DFT results

Within DFT-r2SCAN, BeTiCTe in I212121, orthorhombic is found to have a formation energy of -0.06 eV per atom. Ba2TiRuO6 in C2/m was studied in revTPSS (remark: doubtful: it includes the strain energy of another functional's geometry), where its formation energy equals -2.30 eV per atom.